Au7Al5 (C2/m), Si substituting for Al (12-fold site), 1 in 15 | r2SCAN+D3(BJ)-ATM | substitution energy: 1.1 eV
LaBiAl2O6 (No. 146), lead dopant on a bismuth site (Pb_Bi), 1 in 4 | HSE06 (remark: doubtful: it includes the strain energy of another functional's geometry) | substitution energy: 1.5 eV
ilmenite-type ZnGeO3 (No. 148), tellurium dopant on a zinc site (Te_Zn), 1 in 8 | LDA (remark: doubtful: it includes the strain energy of another functional's geometry) | substitution energy: 5.5 eV
Ti5Si4 (No. 92), hafnium dopant on a titanium site (Hf_Ti) (14-fold site), 1 in 20 | r2SCAN | substitution energy: 0.5 eV
Pb4CdTe5 (No. 12), bismuth dopant on a lead site (Bi_Pb) (site 2 of 2), 1 in 12 | optB88-vdW (remark: doubtful: it includes the strain energy of another functional's geometry) | substitution energy: 0.8 eV
Mg12PtIn3 (No. 123), tin dopant on an indium site (Sn_In) (site 2 of 2), 1 in 6 | rMS-RPBEl (remark: doubtful: it includes the strain energy of another functional's geometry) | substitution energy: -0.2 eV
BaCaCdAs2 (No. 36), potassium dopant on a barium site (K_Ba), 1 in 6 | r2SCAN+SOC (remark: doubtful: it includes the strain energy of another functional's geometry) | substitution energy: 2.1 eV
MgCu2SiTe4 (No. 121), gallium dopant on a silicon site (Ga_Si), 1 in 4 | PBEsol | substitution energy: -0.5 eV
Cs2SrCdAs2 (No. 115), rubidium dopant on a cesium site (Rb_Cs), 1 in 8 | HSE06 | substitution energy: 0.1 eV
IrN2 (P21/c), Si substituting for Ir, 1 in 12 | MACE-MPA-0 (machine-learned potential) (remark: doubtful) | substitution energy: -1.3 eV
Ba3ScSn2O9 (P-3m1), S substituting for O (next to 2 Sn), 1 in 18 | SevenNet-0 (machine-learned potential) | substitution energy: 2.4 eV
ZrPt3S3Se5 (No. 6), chlorine dopant on a sulfur site (Cl_S) (next to 2 Pt and 1 Zr), 1 in 6 | SOGGA11 (remark: doubtful: it includes the strain energy of another functional's geometry) | substitution energy: 0.3 eV
Nb2Pd (No. 129), vanadium dopant on a niobium site (next to 13 Nb and 1 Pd), 1 in 16 | HSE06 | substitution energy: 0.2 eV
MoP (P3m1), Fe substituting for Mo, 1 in 18 | r2SCAN+rVV10 | substitution energy: 1.4 eV
KRhTe2 (No. 166), lead dopant on a rhodium site (Pb_Rh), 1 in 7 | PBEsol | substitution energy: 1.0 eV
SnSi3 (No. 156), antimony dopant on a silicon site (Sb_Si) (site 3 of 9), 1 in 27 | r2SCAN | substitution energy: 0.7 eV